First-principles data

* Ag2Ga2S3Te in C2, Pb substituting for Ga, 1 in 8: PET-OMat-S (machine-learned potential) substitution energy 1.3 eV
* LaSc3Zn4 in P4/mmm, Hf on the Sc site (site 2 of 3), sublattice concentration 1/12: HSE06 (remark: doubtful: it includes the strain energy of another functional's geometry) substitution energy 0.9 eV
* SrCu2O3 in Cmmm, Li on the Cu site, sublattice concentration 1/12: r2SCAN substitution energy -2.1 eV
* 4Hc-TaSe2, Hf on the Ta site (site 1 of 2), sublattice concentration 1/16: PET-MAD-S 1.6 (machine-learned potential) (remark: doubtful: it includes the strain energy of another functional's geometry) substitution energy -0.9 eV
* Na2AgPbCl6 in R3, S on the Cl site (site 2 of 2), sublattice concentration 1/24: MS-B86bl (remark: doubtful: it includes the strain energy of another functional's geometry) substitution energy 2.0 eV
* Hf2TaS4Se2 in P-3m1, Cl on the S site (site 2 of 2), sublattice concentration 1/16: rVV10 substitution energy 0.0 eV
* ZrV2Ga4 in I4/mmm, Sc on the Zr site, sublattice concentration 1/4: r2SCAN+SOC (remark: doubtful: it includes the strain energy of another functional's geometry) substitution energy -0.1 eV
* Ba2RhAgN in P4/mmm, Mn on the Ag site, sublattice concentration 1/6: r2SCAN substitution energy 1.8 eV
* D022 TiAl3, Co on the Al site (site 1 of 2), sublattice concentration 1/27: BEEF-vdW (remark: doubtful: it includes the strain energy of another functional's geometry) substitution energy 1.2 eV
* Sr2Ag4Zn3In in C222, Hg on the Zn site (8-fold site), sublattice concentration 1/9: r2SCAN substitution energy -0.3 eV
* ordered Ga0.75Al0.25P in I-42m, Sn on the P site, sublattice concentration 1/16: r2SCAN substitution energy 2.5 eV
* ordered Sr0.5Ca1.5Zn in P4mm, Au on the Zn site (next to 4 Ca and 4 Sr), sublattice concentration 1/8: PET-OMat-S (machine-learned potential) substitution energy -1.2 eV
* Hf4FeGa in P4/mcc, Sn on the Ga site, sublattice concentration 1/4: r2SCAN+rVV10 (remark: doubtful: it includes the strain energy of another functional's geometry) substitution energy 0.2 eV
* TaNb2WS8 in Pmm2, Cl substituting for S (next to 1 Nb and 2 Ta), 1 in 16: PBEsol (remark: doubtful: it includes the strain energy of another functional's geometry) substitution energy -0.8 eV
* YOCl in R-3m, Br on the Cl site, sublattice concentration 1/8: r2SCAN+D3(BJ)-ATM substitution energy 0.5 eV
* Bi2Si3O9 in P63/m, Re substituting for Si, 1 in 6: r2SCAN (remark: doubtful: two programs disagree under PBEsol) substitution energy 7.0 eV
* B2 RuAl in Pm-3m, vanadium on the Ru site, sublattice concentration 1/16: PBEsol substitution energy 0.6 eV
* IrRh5Al6 in C2/m, Zn on the Al site (next to 2 Ir and 6 Rh), sublattice concentration 1/18: LDA (remark: doubtful: it includes the strain energy of another functional's geometry) substitution energy 0.8 eV
* In6N2PAs3 in P1, Ge on the As site (site 2 of 3), sublattice concentration 1/6: PBEsol substitution energy 0.8 eV
* IrSn in P-3m1, Fe substituting for Sn, 1 in 18: r2SCAN (remark: doubtful) substitution energy 1.9 eV
* BaSbAs in P21/m, Sr substituting for Ba, 1 in 8: r2SCAN+SOC (remark: doubtful: it includes the strain energy of another functional's geometry) substitution energy 0.3 eV
* Ta3Nb5P8 in P1, Ge substituting for P (site 1 of 5), 1 in 16: vdW-DF3-opt1 (remark: doubtful: it includes the strain energy of another functional's geometry) substitution energy 1.8 eV
* Nb3B2 in P4/mbm, Br on the B site, sublattice concentration 1/12: HSE06 substitution energy 4.4 eV
* NbNi2Al in P63/mmc, Zn on the Al site, sublattice concentration 1/8: HSE06 (remark: doubtful: it includes the strain energy of another functional's geometry) substitution energy 1.1 eV
* MgPbSe2 in R3m, Al on the Mg site, sublattice concentration 1/7: HSE06 (remark: doubtful: it includes the strain energy of another functional's geometry) substitution energy 1.4 eV
* TaWMo2Se8 in Cm, Bi on the Mo site (site 1 of 2), sublattice concentration 1/4: LDA (remark: doubtful: it includes the strain energy of another functional's geometry) substitution energy 4.7 eV
* Ti2Ni in Fd-3m, Ge on the Ni site, sublattice concentration 1/8: r2SCAN+rVV10 substitution energy -0.6 eV
* stannite-type Cu2CdSnS4, Fe on the Cu site, sublattice concentration 1/8: r2SCAN+rVV10 substitution energy 0.5 eV
* Pt5GaAs in P4/mmm, Ge on the As site, sublattice concentration 1/4: BEEF-vdW (remark: doubtful: it includes the strain energy of another functional's geometry) substitution energy -0.5 eV
* MgScCu2 in Fm-3m, Sn substituting for Mg, 1 in 8: PBEsol+SOC substitution energy -1.0 eV
* Mg2Sc2Ir4B in I4/mmm, C on the B site, sublattice concentration 1/4: r2SCAN+SOC (remark: doubtful: it includes the strain energy of another functional's geometry) substitution energy 1.5 eV
* PdAl5 in I4/mcm, Ni substituting for Pd, 1 in 8: r2SCAN substitution energy 0.4 eV